First-principles data

Mg2MoTe2Cl4 (space group P3m1)
functional: r2SCAN+rVV10 with independent particles and HSE06's gap, at long wavelengths
Δn(ω→0) in the IPA: 0.580
independent-particle refractive index in the long-wavelength limit: 2.67